DFT results

cubic SrZrO3(100)/tetragonal MgF2(100) junction
functional: r2SCAN+rVV10
interfacial work of separation: 1.01 J m⁻²
shortest film–substrate distance: 2.02 angstrom
interface dipole (ID): -2.41 eV

tetragonal GeO2(110)/cubic SrS(100) stack, coincidence cell 2
functional: r2SCAN+rVV10 with HSE06 band edges
valence band offset (film relative to the substrate): -2.80 eV
conduction band offset (film relative to the substrate): -2.46 eV

R-3c Al2O3(0001) on Fm-3m Rb2Se(111)
functional: r2SCAN+rVV10
interfacial work of separation: 0.670 J m⁻²
shortest film–substrate distance: 2.37 angstrom
interface dipole (ID): 0.538 eV

α-Al(111)/rhombohedral Ti5Al2C3(0001) junction
functional: r2SCAN+rVV10
interfacial work of separation: 3.62 J m⁻²
shortest film–substrate distance: 2.64 angstrom
Φ(film) − Φ(substrate): -0.713 eV

MoGe [P213]
functional: DFT-r2SCAN
E_f: -0.07 eV/atom

In0.3125Al0.1875Ga0.5As0.625P0.375/In0.625Ga0.375As on InP(110)
functional: HSE06 + spin-orbit coupling
conduction band offset (second layer relative to the first layer): -0.330 eV
valence band offset (first layer relative to the second layer): -0.175 eV
theoretical band gap of the first layer: 1.06 eV
theoretical band gap of the second layer: 0.553 eV

Rh4Ir5 [I4/mmm]
functional: DFT-r2SCAN
cell volume per atom: 14.0 Å³/atom

Ba3Ca in contact with ZrO2
functional: DFT-r2SCAN
remark: a learned potential made the glass
work function of the metal surface exposed by separating the interface: 2.50 eV